Compound  Space group  Method  Remark  Magnetization M [μB/atom]
super-Cmcm InSb  -  r2SCAN+rVV10  -  0.0
monoclinic Mo₉Si  P2₁/c  r2SCAN  -  0.0
orthorhombic WMo₂N  C222₁  r2SCAN  -  0.0
Y2Ge3N4  I-4m2  r2SCAN  -  0.0
orthorhombic PaNiAg₄  Cmcm  r2SCAN  -  0.0
tetragonal SiS₂  I4̄2d  vdW-DF-cx  -  0.0
ZnGa2S4  Fd-3m  PBEsol  -  0.0
trigonal MgAg₄Bi₂  P3  r2SCAN+rVV10  -  0.0
monoclinic Ti₂IrO₆  P2₁/c  r2SCAN+U  -  0.0
rhombohedral Ag₂Bi₄Se₇  R3̄m  r2SCAN+rVV10  -  0.0
orthorhombic LaF₃  Pmmn  r2SCAN  -  0.0
monoclinic Cu₂Ru₂O₅  P2₁  r2SCAN  -  0.0
orthorhombic Sc₂SnO₅  Cmcm  r2SCAN  -  0.0
orthorhombic RuS₂  Pnnm  r2SCAN+rVV10  -  0.0
tetragonal SrAu₃Al₄  P4/mmm  r2SCAN  -  0.0
trigonal BiInNbTe₅  P3  r2SCAN+rVV10  the magnetic order is undecided  0.1